PtAu (space group P-6m2) by DFT (PBEsol) -> lattice constant a 2.783 Å, lattice constant c 4.770 Å, density 20.34 g/cm³, mean distance to the nearest neighbour 2.783 Å, shortest distance between two atoms 2.783 Å